compound, symmetry, theory, result
In2GeSe, I-42d, HSE06 with spin-orbit coupling, "energy gap Eg from HSE06 with spin-orbit interaction 0.32 eV; E_inv (HSE06, negative for inverted bands) 0.34 eV"
Bi2O2Te, I4/mmm, HSE06 with spin-orbit coupling, "energy gap Eg from HSE06 with spin-orbit interaction 0.06 eV; E_inv (HSE06, negative for inverted bands) 0.85 eV"
BiScTe3, R3m, HSE06 with spin-orbit coupling, energy gap Eg from HSE06 with spin-orbit interaction 0.02 eV
KBi2CuS4, Cmc21, HSE06 with spin-orbit coupling, energy gap Eg from HSE06 with spin-orbit interaction 0.77 eV